| Formula | Space group | Case | Theory | Remark | Result |
|---|---|---|---|---|---|
| Zr₃Pd₃NiAs₄ | Pm | neutral palladium vacancy (V_Pd) (next to 4 As), 33 atoms per supercell | PBEsol+DMFT | - | largest lasting moment of a d shell in the paramagnet 0.036 μB; largest instantaneous moment of a d shell 0.991 μB |
| ordered W₀.₂₅Mo₀.₇₅ | Fm3̄m | - | PBEsol+DMFT | - | largest lasting moment of a d shell in the paramagnet 0.074 μB; largest instantaneous moment of a d shell 1.744 μB |
| MnN | I4/mmm | phosphorus incorporated on the nitrogen sublattice (P_N), 1-in-16 replacement | PBEsol+DMFT | - | largest lasting moment of a d shell in the paramagnet 3.589 μB; largest instantaneous moment of a d shell 3.789 μB |
| CrGaB₂O₆ | R3̄ | hydrogen incorporated on the oxygen sublattice (H_O), 1-in-24 replacement | PBEsol+DMFT | - | largest lasting moment of a d shell in the paramagnet 3.888 μB; largest instantaneous moment of a d shell 3.946 μB |
| La₃Mn₂Sb₃O₁₄ | R3̄m | bismuth incorporated on the antimony sublattice (Bi_Sb), 1-in-6 replacement | PBEsol+DMFT | - | largest lasting moment of a d shell in the paramagnet 4.843 μB; largest instantaneous moment of a d shell 4.859 μB |
| TaVFe4 | F-43m | Mn substituting for Fe, 1 in 16 | PBEsol+DMFT | - | largest lasting moment of a d shell in the paramagnet 0.565 μB; largest instantaneous moment of a d shell 2.076 μB |
| Mn₃Fe₈Si₅ | Pm3̄m | - | PBEsol+DMFT | - | largest lasting moment of a d shell in the paramagnet 2.739 μB; largest instantaneous moment of a d shell 3.065 μB |
| HfCo₂P₂ | P3̄m1 | neutral cobalt vacancy (V_Co), 30 atoms per supercell | PBEsol+DMFT | - | largest lasting moment of a d shell in the paramagnet 0.184 μB; largest instantaneous moment of a d shell 1.396 μB |
| Fe₃Ni(010) surface | Immm | slab thickness = 9.8 Å | PBEsol+DMFT | - | largest lasting moment of a d shell in the paramagnet 2.481 μB; largest instantaneous moment of a d shell 2.727 μB |
| CrIr₅ | - | (10-10) film, t_film ≈ 12 Å, surface ∥ parent {11-20}_hex, Co replacing the outermost Ir | PBEsol+DMFT | - | largest lasting moment of a d shell in the paramagnet 1.373 μB; largest instantaneous moment of a d shell 2.409 μB; mass enhancement of the quasiparticles 2.877 |
| Cu₂MoSe₄ | P4̄2m | sheet, N = 2 layers | PBEsol+DMFT | - | largest lasting moment of a d shell in the paramagnet 0.053 μB; largest instantaneous moment of a d shell 1.753 μB |
| Heusler MnCo₂Si | - | - | PBEsol+DMFT | - | largest lasting moment of a d shell in the paramagnet 3.298 μB; largest instantaneous moment of a d shell 3.499 μB |
| infinite-layer LaNiO₂ | - | aluminum incorporated on the nickel sublattice (Al_Ni), 1-in-8 replacement | PBEsol+DMFT | - | largest lasting moment of a d shell in the paramagnet 0.921 μB; largest instantaneous moment of a d shell 1.144 μB |
| PdGaO₂ | P6₃/mmc | silicon incorporated on the gallium sublattice (Si_Ga), with 25% silicon | PBEsol+DMFT | - | largest lasting moment of a d shell in the paramagnet 0.337 μB; largest instantaneous moment of a d shell 0.877 μB |
| V₅Sb₄ | I4/m | - | PBEsol+DMFT | - | largest lasting moment of a d shell in the paramagnet 0.425 μB; largest instantaneous moment of a d shell 2.002 μB |
| CoAg₂Al₂(112̄0) surface | R3m | slab thickness = 4.2 Å | PBEsol+DMFT | - | largest lasting moment of a d shell in the paramagnet 1.325 μB; largest instantaneous moment of a d shell 1.743 μB; mass enhancement of the quasiparticles 3.033 |
| Li2MnF5 | C2/c | - | PBEsol+DMFT | - | largest lasting moment of a d shell in the paramagnet 3.922 μB; largest instantaneous moment of a d shell 3.971 μB |
| Pt₂NiZn | P4/mmm | silver incorporated on the nickel sublattice (Ag_Ni), 1-in-8 replacement | PBEsol+DMFT | - | largest lasting moment of a d shell in the paramagnet 0.450 μB; largest instantaneous moment of a d shell 1.047 μB |
| YRh₄NiGa₂ | P4/mmm | neutral yttrium antisite on the gallium site (Y_Ga) (8-fold site), 32 atoms per supercell | PBEsol+DMFT | - | largest lasting moment of a d shell in the paramagnet 0.618 μB; largest instantaneous moment of a d shell 1.186 μB |
| PdSn2 | Fm-3m | - | PBEsol+DMFT | - | largest lasting moment of a d shell in the paramagnet 0.014 μB; largest instantaneous moment of a d shell 0.710 μB; mass enhancement of the quasiparticles 1.007 |
| Cr₄Al₃ | I4/mmm | gallium incorporated on the aluminum sublattice (Ga_Al) (next to 8 Al and 6 Cr), 1-in-15 replacement | PBEsol+DMFT | - | largest lasting moment of a d shell in the paramagnet 0.388 μB; largest instantaneous moment of a d shell 2.002 μB |
| Ba₂CrNbO₆ | Fm3̄m | - | PBEsol+DMFT | not the ground state | largest lasting moment of a d shell in the paramagnet 2.907 μB; largest instantaneous moment of a d shell 3.060 μB |
| PdF3 | P321 | - | PBEsol+DMFT | - | largest lasting moment of a d shell in the paramagnet 1.206 μB; largest instantaneous moment of a d shell 1.577 μB; mass enhancement of the quasiparticles 3.599 |
| A15 Nb₃Pt | - | - | PBEsol+DMFT | - | largest lasting moment of a d shell in the paramagnet 0.149 μB; largest instantaneous moment of a d shell 1.737 μB |
| L12 MnNi3 | Pm-3m | Be substituting for Ni, 1 in 24 | PBEsol+DMFT | - | largest lasting moment of a d shell in the paramagnet 3.339 μB; largest instantaneous moment of a d shell 3.541 μB |
| CrPd₄ | I4/m | - | PBEsol+DMFT | not the ground state | largest lasting moment of a d shell in the paramagnet 4.196 μB; largest instantaneous moment of a d shell 4.308 μB |
| AlNbO₄ | P2/c | neutral oxygen vacancy (V_O) (next to 2 Al and 1 Nb), 48 atoms per supercell | PBEsol+DMFT | - | largest lasting moment of a d shell in the paramagnet 0.045 μB; largest instantaneous moment of a d shell 1.384 μB |
| Co₂Pd | P6̄2m | neutral cobalt vacancy (V_Co) (next to 6 Co and 6 Pd), 36 atoms per supercell | PBEsol+DMFT | - | largest lasting moment of a d shell in the paramagnet 1.498 μB; largest instantaneous moment of a d shell 1.853 μB |
| TcBr₃ | Pmmn | - | PBEsol+DMFT | - | largest lasting moment of a d shell in the paramagnet 1.082 μB; largest instantaneous moment of a d shell 1.800 μB |
| FePtCu₂(110) surface | P4mm | slab thickness = 3.8 Å | PBEsol+DMFT | - | largest lasting moment of a d shell in the paramagnet 2.817 μB; largest instantaneous moment of a d shell 2.945 μB |
| ilmenite NiTiO₃ | - | iridium incorporated on the nickel sublattice (Ir_Ni), 1-in-8 replacement | PBEsol+DMFT | - | largest lasting moment of a d shell in the paramagnet 1.861 μB; largest instantaneous moment of a d shell 1.902 μB |
| La2Ir4CoAs3 | P-4m2 | - | PBEsol+DMFT | - | largest lasting moment of a d shell in the paramagnet 1.406 μB; largest instantaneous moment of a d shell 1.798 μB |